Simulation summary

Calculations on tetragonal MoCu2O4 (space group I41/amd) with HSE06 yield a calculated minimum direct band gap of 3.08 eV, a ρ of 3.92 g cm⁻³ and a decomposition energy ΔEd (compound minus competing phases) of 31 meV per atom.